First-principles data

[r²SCAN] Cu₃HfTe₄(311) surface [P4̄3m]: surface formation energy = 0.5 J m⁻²